According to r²SCAN+rVV10, monoclinic (P21/c) HfO2 with Mg on 3.12% of the cation sites and compensating vacancies on 1.56% of the O sites (clamped to the polar phase's (001) plane at -1% biaxial strain, in its own lowest orientation, one quasi-random Hf31MgO63 cell) has an effective coordination number around Mg of 5.8, a mean bond length around Mg of 2.106 angstrom, an effective coordination number around Hf of 6.6, a mean bond length around Hf of 2.112 angstrom, an effective coordination number around O of 3.4 and a mean bond length around O of 2.113 angstrom.
According to ωB97X-D3(BJ), the protonolysis reaction SiH(CH3)3(g) + CH3OH(g) → Si(CH3)3(OCH3)(g) + H2(g) has a length of the new silicon–oxygen bond in the first reaction product of 1.66 angstrom, a Mayer bond order of the new Si-O bond in the first product of 1.12, a Hirshfeld atomic charge of silicon in product 1 of 0.43 e, a d(H–H) of the new bond in the second product of 0.76 angstrom and a bond order (Mayer) of the H-H bond created in the second product of 1.00.
At the PBEsol level, the band of the skeletal bend at CH bonded to two C and Hf (mixed with the skeletal bend at Hf bonded to five C, two N and Si; bend of CH bonded to two C and Hf; 2 modes per cell) at the reacting site after the step Si-H* + HfCp(NMe2)3 → Si-Hf(C5H5)(NMe2)2* + HNMe2 on Si(100)-(2×1), with one H on each dimer atom (1.2 nm² cell) (remark: not checked against measurements; the product may have lower forms; rough, from few k-points) shows an infrared intensity per cell, sum of the two in-plane polarizations of 7.4 km/mol.
At the HSE06 on r²SCAN geometries level, a Ga atom (bonded to 5 O; to 4 O without the defect; 3.60 Å from the defect) at interstitial H (charge -1; as a hydroxyl; nearest metals Zn at 2.4 Å, Zn at 2.5 Å, In at 2.6 Å, Zn at 3.0 Å and Ga at 3.4 Å) in amorphous InGaZnO4 (remark: such values missed their lab check; a learned potential made the glass; metals trap two of the electrons, and in HSE06 such forms are almost never as stable as charge +1; the sign means little, as η is near 1) shows a ⁷¹Ga QCC (C_Q) of -11.8 MHz.
According to HSE06, calcium diffusing interstitially in 4H-silicon carbide (path: the lowest for long-range travel within one plane, charge +2) (remark: not checked against measurements) has an E_m of 2.84 eV.
According to RPBE, Mo substituting for Rh at the Σ3 (111)[1-10] symmetric tilt grain boundary in CsCl-type RhAl (one solute atom per 0.61 nm²) (remark: not checked against measurements) has an energy change on moving the solute from a substitutional site in bulk RhAl to the most stable segregation site of -0.51 eV.
According to r²SCAN+rVV10, one Ta atom on free-standing monolayer InSe with one Se vacancy in the upper face (where it lands from below) (remark: this method missed its lab check) has a height above the mid-plane of the sheet of -2.91 angstrom.
At the PBE0-D3(BJ)//ωB97X-D3(BJ) level, the gas-phase dissociative electron attachment e⁻ + Sb(SH) → Sb + SH⁻ (remark: not checked against measurements) shows a thermochemical reaction threshold ΔE(0 K) of 0.26 eV.
At the scalar-relativistic CCSD(T) level, the Ba–La pair (neutral atoms, isolated) (most stable electronic state found within the spin-unrestricted approach) (remark: unlike r2SCAN's) shows a twice the total spin projection (2S_z) at 1.5 Å of 3, a twice the total spin projection (2S_z) at 1.6 Å of 3, a twice the total spin projection (2S_z) at 2.4 Å of 1, a twice the total spin projection (2S_z) at 2.6 Å of 1 and a twice the total spin projection (2S_z) at 2.8 Å of 3.
According to PBE0-D3(BJ)/SMD//B3LYP-D4, the aqueous cleavage of the Si-Si bond of Si(BH3⁻)(SiH3)(OH)-SiH3 (a cluster model of silicon with boron) by water (direct mechanism in pure water, no adduct, 3 extra explicit H2O) (remark: this method missed its lab check; the change with temperature is unreliable) has a log10 of the reaction rate per bond in 1/s from the Eyring equation for pure water at 80 °C of -5.3 and a log10 of the reaction rate per bond in 1/s from the Eyring equation for pure water at 160 °C of -3.5.
According to HSE06, H interstitial (H_i) near the interface, nitrided SiO2 on 4H-SiC polar faces (2.1 Å into the 4H-SiC from interface 2, the C face, (000-1), of 4H-SiC against nitrided SiO2, bonded to 1 C at charge +1, bonded to 1 C at charge -1) (remark: one site in one model; this method missed its lab check) has an ε(+1/0) − E_VBM, 4H-SiC of 1.29 eV, a +1/0 ionization level below the CBM of 4H-SiC of 1.85 eV, a (+1/0) charge transition level above the VBM of amorphous SiO2 of 3.58 eV, a trap depth below the conduction band of amorphous SiO2, +1/0 transition of 3.89 eV, an ε(0/-1) − E_VBM, 4H-SiC of 1.56 eV and a 0/-1 ionization level below the CBM of 4H-SiC of 1.58 eV.
According to harmonic transition-state theory on rev-vdW-DF2, the reaction RuH2(PF3)* → RuH2* + PF3* on Ru(0001) (remark: this method missed its lab check on barriers; an earlier saddle may be higher) has a log10 of the rate constant of the forward reaction in s⁻¹ at 200 °C of 10.3, a log10 of the rate constant of the forward reaction in s⁻¹ at 300 °C of 10.6, a log10 of the rate constant of the forward reaction in s⁻¹ at 400 °C of 10.9 and a base-10 logarithm of the per-site reverse rate constant in s⁻¹ at 300 °C and unit coverages of 7.5.
According to PBEsol ΔSCF on r²SCAN+rVV10 geometries, a surface Mo atom (bonded to 10 Mo, and to S of the adsorbate; level with the adsorbate-free surface's top heavy atom; one of 2 alike) beside the adsorbed product of the step EtSH → SEt* + H* (EtSH dissociates at a bond to H) on adsorbate-free Mo(110) (at a coverage of 0.89/nm²) (remark: its lab check passed, but had no case like this; the product may have lower forms) has a Mo 3d5/2 core-level binding energy (CLBE, Fermi-level reference, aligned to one measured peak) of 227.70 eV and a Mo 3d5/2 BE shift from the substrate signal of -0.19 eV.
According to a collision-limit estimate on ωB97M(2)//PBE0-D3(BJ), the gas-phase reaction Ni(PMe3)4 → Ni(PMe3)3 + PMe3 (remark: not checked against measurements) has a log10 of the upper-bound first-order rate constant (s⁻¹) in the high-pressure limit at 200 °C of 1.6, a log10 of the upper-bound first-order rate constant (s⁻¹) in the high-pressure limit at 300 °C of 5.1 and a log10 of the upper-bound first-order rate constant (s⁻¹) in the high-pressure limit at 400 °C of 7.6.
At the LAK on r²SCAN geometries level, an O atom (bonded to 3 In; 3.66 Å from the defect) at an O vacancy holding one H (charge +1; as H on metal; the missing O was bonded to 3 In; nearest metals In at 2.2 Å, In at 2.2 Å, In at 2.3 Å, In at 3.8 Å and In at 3.8 Å) in amorphous In2O3 (remark: such values missed their lab check; a learned potential made the glass) shows a ¹⁷O C_Q of 4.06 MHz.
According to RPBE ΔSCF on r²SCAN+rVV10 geometries, an O atom (bonded to C and Si) of intact adsorbed Si(OEt)4 on bare Rh(111) (coverage 1.01 per nm²) (remark: not checked against measurements; the hole is probably overscreened in this small cell; a charge-transfer final state, so the main line may lie higher) has a core-level O 1s binding-energy shift (relative to O bonded to C and Si in gaseous Si(OEt)4, after adding the adsorbate-free surface's work function) of 0.93 eV.